DFT results

Formula, Space group, Case, Theory, Remark, Result
orthorhombic ZnAu₅Pd₂, Pbam, "neutral Zn-site vacancy (V_Zn), supercell of 32 atoms", HSE, -, electronic density of states near the Fermi level (within about 0.4 eV) 0.226 states/eV per atom
Y3Co3In, Cmcm, "neutral Co-on-In antisite, 42-atom cell", r2SCAN+rVV10, -, electronic density of states near the Fermi level (within about 0.4 eV) 0.812 states/eV per atom; spin polarization P close to the Fermi level -25.72 %; net spin magnetisation per cell 16.63 Bohr magnetons; largest on-site spin moment 1.829 Bohr magnetons
tetragonal CuO, P4₂/mmc, "Pd substitutional on Cu (Pd_Cu), 5% Pd doping", GGA-PBEsol, -, electronic density of states near the Fermi level (within about 0.4 eV) 0.560 states/eV per atom
Ba3LaS4, P2/c, -, r2SCAN+SOC, -, electronic density of states near the Fermi level (within about 0.4 eV) 0.297 states/eV per atom
LaNi2Al5, Immm, -, DFT-LDA, -, electronic density of states near the Fermi level (within about 0.4 eV) 0.351 states/eV per atom
tetragonal SnCuAg₂, P4/mmm, -, GGA-PBEsol, -, electronic density of states near the Fermi level (within about 0.4 eV) 0.309 states/eV per atom
rhombohedral Al₆Zn₂Ag₃, R3̄m, "Sn substitutional on Al (Sn_Al) (next to 9 Al and 3 Zn), 1 in every 24 substituted", r²SCAN, -, electronic density of states near the Fermi level (within about 0.4 eV) 0.312 states/eV per atom
D019 Ir₃W, P6₃/mmc, "In substitutional on W (In_W), 1 in every 6 substituted", GGA-PBEsol, -, electronic density of states near the Fermi level (within about 0.4 eV) 0.454 states/eV per atom
monoclinic Pd₈MgCa₃, Cm, -, HISS, -, electronic density of states near the Fermi level (within about 0.4 eV) 0.330 states/eV per atom
orthorhombic CuHf₂Si₄, Cmcm, -, HISS, -, electronic density of states near the Fermi level (within about 0.4 eV) 0.193 states/eV per atom
C15 Co₂Ta, -, "Ir substitutional on Co (Ir_Co), 1 in every 16 substituted", HSE, doubtful: the cell isn't fully relaxed, electronic density of states near the Fermi level (within about 0.4 eV) 0.480 states/eV per atom; spin polarization P close to the Fermi level 21.27 %; net spin magnetisation per cell 35.08 Bohr magnetons; largest on-site spin moment 2.210 Bohr magnetons
cubic GaLa₃O, Pm3̄m, "Cl substitutional on O (Cl_O), 1 in every 8 substituted", r²SCAN, -, electronic density of states near the Fermi level (within about 0.4 eV) 0.688 states/eV per atom
GeSi3C, R-3m, "neutral Ge-on-Si antisite (site 1 of 3), 40-atom cell", HSE, -, electronic density of states near the Fermi level (within about 0.4 eV) 0.030 states/eV per atom
cubic Ni₄RhHf, F4̄3m, "Ag substitutional on Rh (Ag_Rh), 1 in every 4 substituted", mBEEF, -, electronic density of states near the Fermi level (within about 0.4 eV) 0.957 states/eV per atom
rhombohedral Sn₇Ge₂Si₅, R3m, "Al substitutional on Ge (Al_Ge) (next to 1 Si and 3 Sn), 1 in every 6 substituted", GGA-PBEsol, -, electronic density of states near the Fermi level (within about 0.4 eV) 0.129 states/eV per atom
orthorhombic SnZnMg, Cmc2₁, "Li substitutional on Zn (Li_Zn), 1 in every 8 substituted", r²SCAN, -, electronic density of states near the Fermi level (within about 0.4 eV) 0.207 states/eV per atom
trigonal Al₅Cu₅Ag₂, P3m1, "Ga substitutional on Al (Ga_Al) (site 4 of 5), 5% Ga doping", SG4, -, electronic density of states near the Fermi level (within about 0.4 eV) 0.327 states/eV per atom
tetragonal NiIr₃La₂P₄, P4̄m2, "neutral La-site vacancy (V_La), supercell of 40 atoms", r2SCAN+rVV10, -, electronic density of states near the Fermi level (within about 0.4 eV) 0.495 states/eV per atom
trigonal Co₈Nb₃Ti, P3m1, -, GGA-PBEsol, -, electronic density of states near the Fermi level (within about 0.4 eV) 1.441 states/eV per atom; spin polarization P close to the Fermi level -7.08 %; largest on-site spin moment 0.670 Bohr magnetons
trigonal ordered PdTe₁.₂₅S₀.₇₅, P3m1, "neutral Te-site vacancy (V_Te) (site 2 of 5), supercell of 36 atoms", HSE, -, electronic density of states near the Fermi level (within about 0.4 eV) 0.300 states/eV per atom
H-phase AlTi₂N, -, "Mo substitutional on Al (Mo_Al), 1 in every 8 substituted", GGA-PBEsol, -, electronic density of states near the Fermi level (within about 0.4 eV) 0.492 states/eV per atom
tetragonal InVHf₂, P4/mmm, "Ti substitutional on vanadium (Ti_V), 1 in every 8 substituted", r²SCAN, -, electronic density of states near the Fermi level (within about 0.4 eV) 1.057 states/eV per atom
NiAlS2, I-42d, "Pt substituting for Ni, 10% Pt", GGA-PBEsol, -, electronic density of states near the Fermi level (within about 0.4 eV) 0.621 states/eV per atom; spin polarization P close to the Fermi level -40.38 %; net spin magnetisation per cell 9.412 Bohr magnetons; largest on-site spin moment 0.755 Bohr magnetons
rhombohedral AlGa₆AsSb₆, R3m, -, DFT-LDA, -, electronic density of states near the Fermi level (within about 0.4 eV) 0.050 states/eV per atom